First-principles data

crystal & space group & theory & calculated band-gap energy [eV] \\
\hline
RaAs2O6 & No. 162 & DFT-HSE06 & 5.2 \\